Computed values

## gaseous Rh(CO), name: carbonylrhodium
B2GP-PLYP-D3(BJ)//ωB97X-D3(BJ) results
remark: not checked against measurements
vertical ionization energy: 8.08 eV
AIE: 7.97 eV
vertical electron affinity (VEA): 1.36 eV
electron affinity (adiabatic): 1.59 eV
first VDE of the corresponding monoanion: 1.74 eV

## gaseous InHMe, name: hydrido(methyl)indium
PBE0-D3(BJ)//ωB97X-D3(BJ) results
remark: not checked against measurements
vertical ionization energy: 7.19 eV
AIE: 6.23 eV
vertical electron affinity (VEA): 0.76 eV
electron affinity (adiabatic): 1.20 eV
first VDE of the corresponding monoanion: 1.46 eV

## gaseous SiH2(NCMe), name: (acetonitrile)dihydridosilicon
CCSD(T)//ωB97X-D3(BJ) results
remark: not checked against measurements
vertical ionization energy: 7.33 eV
AIE: 6.76 eV
AEA to a weakly bound anionic complex of fragments: 0.70 eV
VDE (anion optimizes to a loose complex of fragments): 1.52 eV

## gaseous Nb(NtBu)(OH), name: (tert-butylimido)(hydroxo)niobium
r2SCAN-D4//ωB97X-D3(BJ) results
remark: not checked against measurements; a ground state's spin is unsure
vertical ionization energy: 6.48 eV
AIE: 6.22 eV
vertical electron affinity (VEA): 0.58 eV
electron affinity (adiabatic): 0.86 eV
first VDE of the corresponding monoanion: 1.13 eV

## gaseous GeF2, name: difluorogermylene
PBE0-D3(BJ)//ωB97X-D3(BJ) results
vertical ionization energy: 11.74 eV

## gaseous NiBr(NH2), name: amidobromonickel
ωB97M-V//ωB97X-D3(BJ) results
remark: not checked against measurements; spin-contaminated; lacks the spin-orbit correction
vertical ionization energy: 9.64 eV

## gaseous In(AsH3), name: (arsine)indium
PBE0-D3(BJ)//ωB97X-D3(BJ) results
remark: not checked against measurements
vertical ionization energy: 5.35 eV
AIE: 5.27 eV
vertical electron affinity (VEA): 0.39 eV
electron affinity (adiabatic): 0.51 eV
first VDE of the corresponding monoanion: 0.50 eV

## gaseous LaOF, name: fluorooxolanthanum
ωB97M-V//ωB97X-D3(BJ) results
remark: not checked against measurements
vertical ionization energy: 8.81 eV
AIE: 8.44 eV
vertical electron affinity (VEA): 0.73 eV

## gaseous Au(PF3), name: (trifluorophosphine)gold
B2GP-PLYP-D3(BJ)//ωB97X-D3(BJ) results
remark: not checked against measurements
vertical ionization energy: 7.51 eV
AIE: 7.24 eV
vertical electron affinity (VEA): 1.06 eV
electron affinity (adiabatic): 2.15 eV
first VDE of the corresponding monoanion: 2.82 eV

## gaseous GeF(NH2)2, name: diamidofluorogermanium
B2GP-PLYP-D3(BJ)//ωB97X-D3(BJ) results
remark: not checked against measurements
vertical ionization energy: 8.54 eV
AIE: 7.06 eV
vertical electron affinity (VEA): 1.34 eV
electron affinity (adiabatic): 2.11 eV
first VDE of the corresponding monoanion: 2.99 eV

## gaseous Mo(SiMe3)F5, name: pentafluoro(trimethylsilyl)molybdenum
PBE0-D3(BJ)//ωB97X-D3(BJ) results
remark: not checked against measurements; the neutral has a lower form
vertical ionization energy: 9.50 eV
IP_ad (cation rearranges during geometry optimization): 6.29 eV
vertical electron affinity (VEA): 2.35 eV

## gaseous BH(OH2), name: aquahydridoboron
CCSD(T)//ωB97X-D3(BJ) results
remark: not checked against measurements; a structure keeps a stray imaginary mode; the neutral has a lower form
vertical ionization energy: 7.19 eV
AIE: 6.68 eV

## gaseous Ge(OMe)3, name: trimethoxogermanium
CCSD(T)//ωB97X-D3(BJ) results
remark: not checked against measurements
vertical ionization energy: 8.18 eV
AIE: 6.96 eV
vertical electron affinity (VEA): 1.64 eV
electron affinity (adiabatic): 2.57 eV
first VDE of the corresponding monoanion: 3.43 eV

## gaseous GaCl(OiPr), name: chloro(isopropoxo)gallium
B2GP-PLYP-D3(BJ)//ωB97X-D3(BJ) results
remark: not checked against measurements
vertical ionization energy: 8.41 eV
vertical electron affinity (VEA): 1.85 eV
electron affinity (adiabatic): 2.67 eV
first VDE of the corresponding monoanion: 3.29 eV

## gaseous Mo(NH2)3, name: triamidomolybdenum
PBE0-D3(BJ)//ωB97X-D3(BJ) results
remark: not checked against measurements
vertical ionization energy: 8.07 eV
AIE: 6.67 eV
vertical electron affinity (VEA): 0.14 eV
electron affinity (adiabatic): 0.19 eV
first VDE of the corresponding monoanion: 0.16 eV

## gaseous MgH(OH), name: hydrido(hydroxo)magnesium
PBE0-D3(BJ)//ωB97X-D3(BJ) results
remark: not checked against measurements
vertical ionization energy: 10.25 eV
IP_ad (cation rearranges during geometry optimization): 7.10 eV
electron affinity (adiabatic): 0.30 eV
first VDE of the corresponding monoanion: 0.78 eV